Crystal & Space group & Case & Functional & Remark & Result \\
\hline
niobium disilicide & P6222, hexagonal & nearest-neighbor Vac_Nb–C_i pair, in a hole beside the vacant site & PBEsol & not checked against measurements & formation energy relative to the most stable C site in the extreme Nb-rich limit, where a native defect has zero formation energy 4.40 eV; formation energy relative to the most stable C site in the extreme Si-rich limit, where a native defect has zero formation energy 0.00 eV; defect formation energy relative to the lowest-energy C site, with chemical potentials halfway between their extremes 1.64 eV \\
platinum dialuminide & Fm-3m, cubic & C_Pt & r2SCAN & not checked against measurements; a lower pair with a displaced host atom isn't counted & formation energy relative to the most stable C site in the extreme Pt-rich limit, where a native defect has zero formation energy 0.07 eV \\
Al6Re & Cmcm & interstitial C next to a vacancy of Al, vacancy on the 8g Al site & PBEsol & not checked against measurements & formation energy relative to the most stable C site in the extreme Al-rich limit, where a native defect has zero formation energy 2.71 eV; formation energy relative to the most stable C site in the extreme Re-rich limit, where a native defect has zero formation energy 1.50 eV; defect formation energy relative to the lowest-energy C site, with chemical potentials halfway between their extremes 1.71 eV \\